[ωB97M-V/C-PCM//B3LYP-D4] Si–O bond cleavage in Si(OSiH3)(OH)F-OSiH3 (SiO2 cluster model) by HF2⁻ and NH4⁺ in aqueous solution, 3 further explicit waters, etchant at 1 mol/L, its parts already together, associative path (remark: this method missed its lab check): maximum Gibbs energy rise from the reactants or any minimum to a later transition state at 25 °C = 42.5 kJ mol⁻¹, log10(k_Eyring/s⁻¹) per bond at 25 °C with 1 mol/L pre-associated etchant = 5.3
[ωB97M-V/SMD//B3LYP-D4] hydrolysis of the Si–N bond in the SiCN cluster model SiF3-N(CH3)SiH3 by H2O in aqueous solution, 3 further explicit waters, in pure water, associative path (remark: this method missed its lab check; ωB97M-V's Si-N barriers are far below those from measured etch rates): maximum Gibbs energy rise from the reactants or any minimum to a later transition state at 25 °C = 40.9 kJ mol⁻¹, log10(k_Eyring/s⁻¹) per bond at 25 °C in pure water = 5.6
[PBE0-D3(BJ)/SMD//B3LYP-D4] H3O⁺-assisted hydrolysis of Zr(OH)3–OZr(OH)3 (a cluster mimicking ZrO2) at the Zr–O bond in water, 1 further explicit water, etchant at 1 mol/L, hydrolysis (remark: this method missed its lab check; a structure keeps a stray imaginary mode; the metal has fewer neighbors than in many solids, so may react far more easily than its film; the metal may hold too few waters; with so few waters the barrier may be far off; ωB97M-V's barriers on metals are below measured ones; forms with a further bridge, which can be much lower, were left out): maximum Gibbs energy rise from the reactants or any minimum to a later transition state at 25 °C = 47.7 kJ mol⁻¹, log10 k (Eyring, per bond, k in s⁻¹, 25 °C, 1 M etchant) = 4.4
[ωB97M-V/C-PCM//B3LYP-D4] aluminum silicate model compound SiF3-OAl(OH)2(H2O) undergoing H3PO4-facilitated Si–O hydrolysis in water, 3 further explicit waters, etchant at 1 mol/L, associative path (remark: this method missed its lab check; the metal has fewer neighbors than in many solids, so may react far more easily than its film; the metal may hold too few waters; forms with a further bridge, which can be much lower, were left out): maximum Gibbs energy rise from the reactants or any minimum to a later transition state at 25 °C = 56.3 kJ mol⁻¹, log10 k (Eyring, per bond, k in s⁻¹, 25 °C, 1 M etchant) = 2.9
[ωB97M-V/C-PCM//B3LYP-D4] the aqueous cleavage of the Hf-O bond of Hf(OH)3-OAl(OH)2(H2O) (a cluster model of doped or mixed HfO2) by HF2⁻, 3 further explicit waters, etchant at 1 mol/L, a path on which the metal first binds the new group (remark: this method missed its lab check; the metal has fewer neighbors than in many solids, so may react far more easily than its film; the metal may hold too few waters; ωB97M-V's barriers on metals are below measured ones; forms with a further bridge, which can be much lower, were left out): maximum Gibbs energy rise from the reactants or any minimum to a later transition state at 25 °C = 40.7 kJ mol⁻¹, log10 k (Eyring, per bond, k in s⁻¹, 25 °C, 1 M etchant) = 5.7
[PBE0-D3(BJ)/SMD//B3LYP-D4] aqueous cleavage of the Si-O bond of Si-OH at a corner of the cage Si4O6, whose other corners bear H (a cluster model of SiO2) by HF2⁻, 3 further explicit waters, etchant at 1 mol/L, an alternative to the lowest path found, associative path (remark: this method missed its lab check): maximum Gibbs energy rise from the reactants or any minimum to a later transition state at 25 °C = 44.1 kJ mol⁻¹
[LC-ωPBE-D3(BJ)/SMD//B3LYP-D4] aqueous oxidation of the Si-Sb bond of SiH2(OH)-SbH2 (a cluster model of antimony-doped silicon) by H2O2 with F⁻, 3 further explicit waters, etchant at 1 mol/L, its parts already together, multistep oxidation (remark: this method missed its lab check): maximum Gibbs energy rise from the reactants or any minimum to a later transition state at 25 °C = 93.3 kJ mol⁻¹, log10(k_Eyring/s⁻¹) per bond at 25 °C with 1 mol/L pre-associated etchant = -3.6
[ωB97M-V/SMD//B3LYP-D4] cleavage of the Si-N bond in Si(NHSiH3)(OH)2-NHSiH3 (Si3N4 cluster model) by aqueous HF in the presence of H3PO4, 3 further explicit waters, etchant at 1 mol/L, its parts already together, associative path (remark: this method missed its lab check; ωB97M-V's Si-N barriers are far below those from measured etch rates): maximum Gibbs energy rise from the reactants or any minimum to a later transition state at 25 °C = 38.5 kJ mol⁻¹, log10(k_Eyring/s⁻¹) per bond at 25 °C with 1 mol/L pre-associated etchant = 6.0
[LC-ωPBE-D3(BJ)/SMD//B3LYP-D4] the aqueous cleavage of the Si-Sb bond of Si(OH)3-SbH2 (a cluster model of antimony-doped silicon) by F⁻, 3 further explicit waters, etchant at 1 mol/L, associative path (remark: this method missed its lab check): maximum Gibbs energy rise from the reactants or any minimum to a later transition state at 25 °C = 46.3 kJ mol⁻¹, log10 k (Eyring, per bond, k in s⁻¹, 25 °C, 1 M etchant) = 4.7
[ωB97M-V/SMD//B3LYP-D4] the aqueous cleavage of the Ge-O bond of Ge(GeH3)3-OH (a cluster model of germanium) by F⁻, 3 further explicit waters, etchant at 1 mol/L, an alternative to the lowest path found, associative path (remark: this method missed its lab check; rough, as a constrained structure stands in for a saddle): maximum Gibbs energy rise from the reactants or any minimum to a later transition state at 25 °C = 85.4 kJ mol⁻¹
[ωB97M-V/SMD//B3LYP-D4] aqueous Ge-O scission with H3PO4 as the etching species (Ge(OGeH3)(OH)2-OGeH3 cluster for GeO2), 3 further explicit waters, etchant at 1 mol/L, associative path (remark: this method missed its lab check): maximum Gibbs energy rise from the reactants or any minimum to a later transition state at 25 °C = 30.1 kJ mol⁻¹, log10 k (Eyring, per bond, k in s⁻¹, 25 °C, 1 M etchant) = 7.5, Eyring log(k_2/M⁻¹ s⁻¹) per bond at 25 °C and infinite dilution = 7.5
[ωB97M-V/C-PCM//B3LYP-D4] aqueous reaction Si(NH2)2(OH)-OSiH3 + H2O (Si-O bond cleavage, silicon oxynitride cluster model), 3 further explicit waters, in pure water, a second alternative to the lowest path found, associative path (remark: this method missed its lab check): maximum Gibbs energy rise from the reactants or any minimum to a later transition state at 25 °C = 71.0 kJ mol⁻¹
[ωB97M-V/SMD//B3LYP-D4] aqueous cleavage of the Ga-O bond of Ga(OH)2(H2O)-OZn(OH)(H2O)2 (a cluster model of an oxide of In, Ga, Zn or Sn, such as IGZO or ITO) by H2O2 (keeping its O-O bond), 3 further explicit waters, etchant at 1 mol/L, a path on which the metal first binds the new group (remark: this method missed its lab check; the metal has fewer neighbors than in many solids, so may react far more easily than its film; the metal may hold too few waters; ωB97M-V's barriers on metals are below measured ones; forms with a further bridge, which can be much lower, were left out): maximum Gibbs energy rise from the reactants or any minimum to a later transition state at 25 °C = 36.4 kJ mol⁻¹, log10 k (Eyring, per bond, k in s⁻¹, 25 °C, 1 M etchant) = 6.4
[LC-ωPBE-D3(BJ)/SMD//B3LYP-D4] aqueous Si-O hydrolysis of low-k OSG (cluster model Si(CH3)(OH)2-OSiH3), no further explicit waters, etchant at 1 mol/L, an alternative to the lowest path found, direct path with no adduct (remark: this method missed its lab check): maximum Gibbs energy rise from the reactants or any minimum to a later transition state at 25 °C = 153.3 kJ mol⁻¹
[ωB97M-V/SMD//B3LYP-D4] aqueous cleavage of the Si-C bond of SiF3-CH2SiH3 (a cluster model of SiC or SiCO) by OH⁻ with N(CH3)4⁺, 3 further explicit waters, etchant at 1 mol/L, its parts already together, associative path (remark: this method missed its lab check): maximum Gibbs energy rise from the reactants or any minimum to a later transition state at 25 °C = 140.5 kJ mol⁻¹, log10(k_Eyring/s⁻¹) per bond at 25 °C with 1 mol/L pre-associated etchant = -11.8
[LC-ωPBE-D3(BJ)/SMD//B3LYP-D4] Ge–O bond cleavage in Ge(OH)3-OGe(OH)3 (a cluster model of GeO2) by F⁻ in aqueous solution, 4 further explicit waters, etchant at 1 mol/L, an alternative to the lowest path found, associative path (remark: this method missed its lab check): maximum Gibbs energy rise from the reactants or any minimum to a later transition state at 25 °C = 67.2 kJ mol⁻¹
[ωB97M-V/SMD//B3LYP-D4] the aqueous cleavage of the Ge-Si bond of Ge(OH)3-SiH3 (a cluster model of SiGe) by HF2⁻ with NH4⁺, 3 further explicit waters, etchant at 1 mol/L, its parts already together, an alternative to the lowest path found, associative path (remark: this method missed its lab check; ωB97M-V's barriers for Ge and SiGe are far above those from measured etch rates): maximum Gibbs energy rise from the reactants or any minimum to a later transition state at 25 °C = 166.4 kJ mol⁻¹
[ωB97M-V/SMD//B3LYP-D4] Si–O cleavage reaction Si(OSiH3)(CH3)2–OSiH3 + HF + H3PO4 in water (cluster model of low-k OSG), 3 further explicit waters, etchant at 1 mol/L, its parts already together, an alternative to the lowest path found, direct path with no adduct (remark: this method missed its lab check): maximum Gibbs energy rise from the reactants or any minimum to a later transition state at 25 °C = 90.8 kJ mol⁻¹
[ωB97M-V/SMD//B3LYP-D4] aqueous Si-N acid hydrolysis of Si(NHSiH3)2(NH2)-NHSiH3 (SiN cluster model) with H3O⁺, 3 further explicit waters, etchant at 1 mol/L, an alternative to the lowest path found, associative path (remark: this method missed its lab check; rough, as a constrained structure stands in for a saddle; ωB97M-V's Si-N barriers are far below those from measured etch rates): maximum Gibbs energy rise from the reactants or any minimum to a later transition state at 25 °C = 32.9 kJ mol⁻¹
[PBE0-D3(BJ)/SMD//B3LYP-D4] reaction of the OH⁻ anion with Zn(OH)(H2O)2–SeH (model compound for ZnSe) that cleaves the Zn–Se linkage in water, 3 further explicit waters, etchant at 1 mol/L, hydrolysis (remark: this method missed its lab check; the metal has fewer neighbors than in many solids, so may react far more easily than its film; the metal may hold too few waters; ωB97M-V's barriers on metals are below measured ones): maximum Gibbs energy rise from the reactants or any minimum to a later transition state at 25 °C = 46.8 kJ mol⁻¹, log10 k (Eyring, per bond, k in s⁻¹, 25 °C, 1 M etchant) = 4.6
[ωB97M-V/C-PCM//B3LYP-D4] Zr–O bond cleavage by HF in the zirconium silicate cluster model Zr(OSiH3)2(OH)-OSiH3 in aqueous solution, 3 further explicit waters, etchant at 1 mol/L, a path on which the metal first binds the new group (remark: this method missed its lab check; the metal has fewer neighbors than in many solids, so may react far more easily than its film; the metal may hold too few waters; ωB97M-V's barriers on metals are below measured ones; forms with a further bridge, which can be much lower, were left out): maximum Gibbs energy rise from the reactants or any minimum to a later transition state at 25 °C = 70.1 kJ mol⁻¹, log10 k (Eyring, per bond, k in s⁻¹, 25 °C, 1 M etchant) = 0.5
[PBE0-D3(BJ)/SMD//B3LYP-D4] B(NH2)(OH)–NHB(NH2)2 cluster model of boron nitride with its B–N bond cleaved by H3PO4 in aqueous solution, 3 further explicit waters, etchant at 1 mol/L, an alternative to the lowest path found, associative path (remark: this method missed its lab check): maximum Gibbs energy rise from the reactants or any minimum to a later transition state at 25 °C = 46.1 kJ mol⁻¹
[ωB97M-V/SMD//B3LYP-D4] the aqueous cleavage of the Si-N bond of Si(NH2)(OH)2-NHSiH3 (a cluster model of silicon nitride) by HF with H3O⁺, 3 further explicit waters, etchant at 1 mol/L, its parts already together, associative path (remark: this method missed its lab check; probably overstates the barrier, as another protonated group would leave first; rough, as its top isn't a saddle; ωB97M-V's Si-N barriers are far below those from measured etch rates): maximum Gibbs energy rise from the reactants or any minimum to a later transition state at 25 °C = 26.5 kJ mol⁻¹, log10(k_Eyring/s⁻¹) per bond at 25 °C with 1 mol/L pre-associated etchant = 8.1
[PBE0-D3(BJ)/SMD//B3LYP-D4] Si–Si scission by HF(aq) in SiH3-SiH3 (Si cluster model), 1 further explicit water, etchant at 1 mol/L, direct path with no adduct (remark: this method missed its lab check; a structure keeps a stray imaginary mode): maximum Gibbs energy rise from the reactants or any minimum to a later transition state at 25 °C = 149.0 kJ mol⁻¹, log10 k (Eyring, per bond, k in s⁻¹, 25 °C, 1 M etchant) = -13.3